Calculated properties

Compound & Symmetry & Method & Result \\
\hline
In4PN3 & P-43m & revPBE+D3(BJ) & volume 17.9 Å^3/atom \\
ordered Mg$_{0.5}$Zn$_{0.5}$O & P3m1, No. 156 & PBE & lattice parameter along the a axis 3.300 Å; lattice parameter c 5.208 Å; calculated density 4.114 g cm⁻³; mean distance to the closest neighbouring atom 1.996 Å; minimum first-shell distance around Zn 2.009 Å; largest Zn–ligand distance in the first coordination shell 2.010 Å \\